Computed values

Within r2SCAN+rVV10, a surface Cu atom (bonded to 9 Cu, and to O of the adsorbate; 0.1 Å above the adsorbate-free surface's top heavy atom) beside intact adsorbed EtCOOH on bare Cu(111) surface (at a coverage of 1.14/nm²) is found to have a minimum bond distance r$_{min}$(Cu–Cu) of 2.53 Å, a Cu-Cu bond length (max) of 2.57 Å and a substrate–adsorbate bond distance d(Cu–O) of 2.06 Å.